In₃Al₂P₅ in I4̄m2 (+2% (001) biaxial strain) was studied in r²SCAN (remark: without LO-TO splitting), where its highest zone-center phonon equals 415 cm⁻¹.
HfSe₂Cl₂ in P1̄ was studied in HSE06+D3, where its volume equals 25.6 Å³ per atom.
Within GGA-PBEsol, BaCu₂O₂ in I4₁/amd is found to have a formation energy of -1.40 eV per atom.
Within rVV10, V₃S₅Se in P3m1 (constrained to the Mo₃S₅Se lattice) is found to have a magnetic moment of 0.30 μB per atom.
Within HSE, BeMg3STe3 in R3m is found to have a lowest optical phonon at the zone centre (negative if imaginary) of 64.57 cm⁻¹.
Within GGA-PBEsol, ScY₂AlN₄ in P2/m is found to have a shear modulus (Hill average) of 117.6 GPa, a Young's modulus (Hill average) of 292.1 GPa, a Poisson's ratio (Hill average) of 0.242, a longitudinal speed of sound in a polycrystal of 8.111 km/s and a transverse speed of sound in a polycrystal of 4.731 km/s.
LiTlS in P3m1 was studied in r²SCAN+D4, where its lowest optical phonon at the zone centre (negative if imaginary) equals 103.3 cm⁻¹, its mean electronic relative permittivity equals 6.224, its long-wavelength refractive index (mean over directions) equals 2.495 and its birefringence (extraordinary less ordinary index) equals 0.025.
Within PET-OMat-S (machine-learned potential), SbAlF₆ in R3̄ (remark: without LO-TO splitting) is found to have a highest zone-center phonon of 584 cm⁻¹.